Simulation summary

Crystal	Symmetry	Functional	Result	experiment
Y2Si3O3N4 melilite	-	HSE06	magnetic moment 0.00 μB per atom	-
ZrPtSi	Pnma	PBEsol	density 10.84 g/cm³; energy above competing phases -122 meV/atom; states at Fermi level 0.11 per eV per atom	-
Ta2N	P-31m	PBEsol	calculated band gap 0.00 eV	Ta2N (hexagonal, P63/mmc): band gap = 0 eV (metallic, no gap)
Ba2CrTaO6	P63/mmc	HSE06	calculated band gap 3.83 eV	-